DFT results

Tl2MgCr3F12 (space group R-3m); r²SCAN+U; DOS at EF 0.24 per eV per atom
Nb2Fe5SiB2 (space group P4/mbm, #127); DFT (r2SCAN); DOS at EF 0.30 per eV per atom
CaCu3Ga4 (space group P4/mmm, #123); DFT (r2SCAN); DOS at EF 0.36 per eV per atom
Zr4CuInN2 (space group P-6m2, #187); DFT (r2SCAN); DOS at EF 0.54 per eV per atom